{"formula": "PtAgIrAu3 intermetallic", "sg": "P4mm, tetragonal", "xc": "WC", "remark": "doubtful: it includes the strain energy of another functional's geometry", "ΔH_mix relative to PtAg2Au3 (P4mm) and PtIr2Au3 (P4mm) [meV atom⁻¹]": 73.86}